Computed values

Crystal, Symmetry, Functional, Density of states within about 0.4 eV of the Fermi level [states/eV per atom]
Si5Ge2CSn2, "Imm2, orthorhombic", GGA-PBEsol, 0.155